First-principles data

Task: estimate the r2SCAN+rVV10 result for Rh8CdZn7Sb8 [Immm].
Answer: volume 19 A^3/atom

Task: estimate the r²SCAN result for Co₃Si [Fm3̄m] (ISPIN = 1).
Answer: volume 10 A^3/atom